Computed values

Within r²SCAN, RuIr3O8 (Immm) is found to have a longest distance from Ir to its first shell of neighbours of 2.003 Å.

Ba4CaO5 (I4/m) was studied in rSCAN, where its hole mass (harmonic mean over directions) equals 0.967 m_e.

AlAuB4 (P6/mmm) (at 12 GPa) was studied in MS2, where its density of states within about 0.2 eV of the Fermi level equals 0.114 states/eV per atom.

Within HSE06, Cs2TiI3Cl3 (Fmm2) is found to have a density of 3.704 g/cm³, a mean distance to the nearest neighbour of 2.835 Å, a lattice constant a of 11.25 Å, a lattice constant b of 11.11 Å, a lattice constant c of 11.49 Å and a mean distance from the Ti site to its 3 nearest neighbours of 2.307 Å.

cubic Laves phase HfW2 (constrained to the TaW2 lattice) was studied in r2SCAN+rVV10, where its density of states within about 0.2 eV of the Fermi level equals 0.367 states/eV per atom.

Within r2SCAN+SOC, Sc8AsP5Te2 (Immm) is found to have a density of states within about 0.4 eV of the Fermi level of 0.278 states/eV per atom.

Within HSE06, MnPt2Al (Cmmm) (remark: not the ground state) is found to have an energy of formation of -0.98 eV/atom.

Within SOGGA, Pb3SnS4 (C2/c) is found to have a volume of 24.7 Å³/atom.

In4AlP3Sb2 (Imm2) was studied in r2SCAN50, where its calculated band gap equals 2.94 eV.

Within OFR2, KReBr6 (R-3) ((0001) biaxial strain, ε = -1%) is found to have a calculated band gap of 0.00 eV.

Within GGA-PBEsol, Cd3Mg2Se4Te (R3m) is found to have an elastic constant C33 of 74.28 GPa, an elastic constant C44 of 12.45 GPa, a Poisson's ratio (Hill average) of 0.359, a longitudinal speed of sound in a polycrystal of 3.714 km/s, a transverse speed of sound in a polycrystal of 1.741 km/s and an elastic Debye temperature of 190.8 K.

Within TPSSh, Cd2GaBiO6 (R3) is found to have a calculated band gap of 0.87 eV.

Fe5Al6 (Immm) was studied in GGA-PBEsol, where its lattice constant a equals 3.991 Å, its lattice constant b equals 5.900 Å, its lattice constant c equals 11.83 Å, its density equals 5.259 g/cm³, its mean distance to the nearest neighbour equals 2.435 Å and its shortest distance from Al to its first shell of neighbours equals 2.422 Å.

Co4NiCu (P-6) was studied in r²SCAN, where its longitudinal speed of sound in a polycrystal equals 5.776 km/s, its transverse speed of sound in a polycrystal equals 2.793 km/s and its elastic Debye temperature equals 422.9 K.

Within GGA-PBEsol, Fe3Pt2Ni (C2/m) (at 9 GPa) is found to have a longest distance from Ni to its first shell of neighbours of 2.609 Å and a change in volume of -3.628 %.

Hf3V4N7 (C2/m) was studied in HSE06, where its calculated band gap equals 0.00 eV.